DFT results

Within HISS, a Ge dangling bond (backed by two Si and one Ge) with added OH near the interface of SiO2 on relaxed Si0.5Ge0.5(001) (within Si0.5Ge0.5, 0.5 Å from interface no. 2) (remark: one site in one model; one charge is only metastable; a lower structure may be missing; the passivant doesn't stay bonded at the defect; the defect moves or rebonds away from this site; its rebonding leaves an atom further out short of a bond; the same calculation in HSE06 missed its lab check) is found to have a transition level above valence band of Si0.5Ge0.5 (0/-2) of 1.48 eV.